[B2GP-PLYP-D3(BJ)//ωB97X-D3(BJ)] gas-phase dissociative electron attachment e⁻ + AlH2(nBu) → AlH2⁻ + nBu (remark: not checked against measurements): thermochemical threshold Eth(0 K) = 2.32 eV
[r²SCAN] diamond (carbon), Se substitutional, electrically neutral: smallest eigenvalue of the on-site force-constant matrix of Se = 29.5 eV/Å², on-site force constant of Se along the intermediate principal axis = 45.5 eV/Å², largest eigenvalue of the on-site force-constant matrix of Se = 45.5 eV/Å²
[r²SCAN] gallium nitride, interstitial C (remark: this charge state isn't settled): shortest C–N separation, defect charge 0 = 1.31 angstrom
[r²SCAN] Ga dangling bond (backed by three N) with Si in place of the Ga near the interface of SiO2 on the polar faces of GaN, 0.6 Å deep in GaN, interface 1, Ga-face (0001) GaN/SiO2 (remark: one site in one model; not checked against measurements): passivation reaction energy (negative if exothermic) exchanging atoms with Si and α-Ga (Fermi level at mid-gap of GaN) = -0.20 eV
[LAK on r2SCAN geometries] non-crystalline In-Ga oxide of metal composition In:Ga = 3:1, O atom (bonded to 3 In and 1 Ga; to 2 In and 1 Ga without the defect; 3.52 Å from the defect) at interstitial H (charge -1; as a hydroxyl; nearest metals In at 2.7 Å, In at 2.7 Å, In at 2.7 Å, Ga at 2.8 Å and In at 3.2 Å) (remark: such values missed their lab check; a learned potential made the glass; metals trap two of the electrons, and in HSE06 such forms are almost never as stable as charge +1; includes a lasting rearrangement of the glass): ¹⁷O quadrupolar coupling constant C_Q = -3.87 MHz
[r2SCAN+rVV10] methylated amorphous SiO2 (a model of SiOCH), with 2.8 Si-CH3 and 1.4 OH per nm², reaction O-H* + MoO2Cl2 → O-MoO2Cl* + HCl at a full inhibitor layer of butylphosphonic acid (bound by BuPO3H2 + OH* → PC4H10O3* + H2O; 0.7 per nm²), 1.45 nm² cell (remark: not checked against measurements; one patch of a glass that a learned potential made; the slab may have a lower form): ΔE_rxn (separated reactants → adsorbed products) = 0.26 eV
[harmonic transition-state theory on RPBE//rev-vdW-DF2] the reaction RhCl(PF3)2* → RhCl(PF3)* + PF3* on Al/Rh-terminated RhAl(110) (remark: it probably has a faster way to split; only an estimate, as no saddle converged): lg(k_fwd/s⁻¹) at 200 °C = 7.7, lg(k_fwd/s⁻¹) at 300 °C = 8.8, lg(k_fwd/s⁻¹) at 400 °C = 9.5, log10 of the reverse reaction rate per site in s⁻¹ at unit coverages and 300 °C = 0.4, base-10 logarithm of the reactive sticking coefficient at 300 °C = 0.0
[transition-state theory on optB88-vdW//r2SCAN+rVV10] bare Co(0001) surface, reaction MoF6 → MoF5* + F*, supercell area 0.84 nm², p_gas = 10 Pa (remark: r2SCAN+rVV10 missed its lab check on sticking probabilities): Arrhenius parameter Ea for the rate constant from the adsorbed state at 250 °C = 0.71 eV, log10 of the rate constant from the adsorbed state in s⁻¹ at 250 °C = 5.5, log10 of the forward turnover frequency in s⁻¹ at 250 °C, neglecting the reverse reaction = 4.2
[HSE] bixbyite In2O3 [Ia-3], interstitial O, charge -1, spin 1/2, about C1 symmetry, nucleus: In with 7 O at 2.15 to 2.42 Å, 2.15 Å from the atom with the most spin (remark: this charge is never the stable one; the isotropic part lacks core polarization): ¹¹⁵In hyperfine A-tensor eigenvalue with the smallest absolute value = -131 MHz, indium-115 hyperfine tensor eigenvalue with the second-largest absolute value = -136 MHz, largest-magnitude principal value of the ¹¹⁵In hyperfine tensor = -147 MHz
[HSE06 on r2SCAN geometries] non-crystalline In-Zn oxide of metal composition In:Zn = 5:1, O atom (bonded to 4 In; to 3 In without the defect; 2.70 Å from the defect) at an O vacancy (charge +2; the missing O was bonded to 4 In; nearest metals In at 2.1 Å, In at 2.2 Å, In at 2.4 Å, In at 2.8 Å and In at 3.6 Å) (remark: such values missed their lab check; a learned potential made the glass): ¹⁷O quadrupolar coupling constant C_Q = 4.21 MHz
[RPBE//r2SCAN+rVV10] clean InN(10-10), reaction Be (adatom) + In (top layer) → Be (top layer) + In (adatom) (an adatom's exchange into the top layer), 1.61 nm² cell (remark: not checked against measurements; a carrier lies partly on the slab's underside): Ea = 0.79 eV, activation energy of the reverse reaction = 2.52 eV
[harmonic transition-state theory on rev-vdW-DF2] surface reaction AlH(CH3)2* + Ti(CH3)Cl3* → AlH(CH3)2Cl* + Ti(CH3)Cl2* on the Al-terminated γ-TiAl(110) surface (remark: this method missed its lab check on barriers; a bond is so stretched that an adsorbate may be little more than its pieces): log10 of the reverse reaction rate per site in s⁻¹ at unit coverages and 300 °C = 7.5
[binary-encounter-Bethe (BEB) theory on Hartree-Fock orbitals with an ωB97M-V threshold] gaseous GeF, name: fluorogermylidyne radical (remark: not checked against measurements): total electron-impact ionization cross section at 8 eV = 0.0957 Å², total electron-impact ionization cross section at 10 eV = 0.499 Å², total electron-impact ionization cross section at 12 eV = 0.840 Å², total electron-impact ionization cross section at 15 eV = 1.35 Å², total electron-impact ionization cross section at 20 eV = 2.21 Å², total electron-impact ionization cross section at 30 eV = 3.45 Å²
[GGA-PBEsol] a 6-atom Ag cluster on bare TiN(111), ending in Ti, unreacted with the surface (remark: the same calculation in r2SCAN+rVV10 missed its lab check; a larger cell may hold a lower, longer shape; the slab's magnetism may be an artefact): energy of the heaped or upright form less the flat-lying form = 1.19 eV
[r²SCAN] V_O with added N near the a-Al2O3/a-InGaZnO4 interface, 1.2 Å from interface 1 on the amorphous Al2O3 side (remark: one site in one model; includes a wider rearrangement of the stack; a lower structure may be missing; not checked against measurements): dissociation energy for release of a free N atom, defect charge q = +2 in both initial and final states = 1.73 eV, energy required to remove the N atom to a free atom, with the Fermi level at midgap of amorphous InGaZnO4 = 1.73 eV, binding energy of N relative to a free N atom (positive if bound), Fermi level at the CBM of amorphous InGaZnO4 = 3.09 eV
[HSE] AlN (wurtzite), Be content 16.7% and Ge content 16.7% of cation sites, zero external stress, random alloy modelled by one Al32Be8Ge8N48 SQS (remark: this method missed its lab check): calculated band gap Eg (counting any defect levels) = 4.37 eV